formula  space group  system  functional  DOS within ~0.4 eV of E_F [states/eV per atom]
ordered Hf₀.₂₅Ti₀.₇₅Si₂  C222, No. 21  germanium replacing silicon (site 1 of 3), 1 in 16  DFT-PBEsol  0.342
Au₄In₄Sn₃Sb  Pm, No. 6  -  DFT-r2SCAN  0.353